| compound | system | functional | remark | transition level above the valence band top at a hydrostatic volume change of +1.5% (0/-3) [eV] | transition level above the valence band top at +2% biaxial strain in the (001) plane (0/-3) [eV] | transition level above the valence band top at +1% strain under uniaxial stress along [100] in the most favourable orientation (0/-3) [eV] |
|---|---|---|---|---|---|---|
| anatase TiO₂ | complex of a Mg dopant on a Ti site and a N dopant on an O site (Mg_Ti–N_O), energetically preferred configuration in each charge state | HSE | an unsure charge correction; the pair may not be bound; the supercell may bias an open shell's anisotropy; not checked against measurements | 2.487 | 2.382 | 2.458 |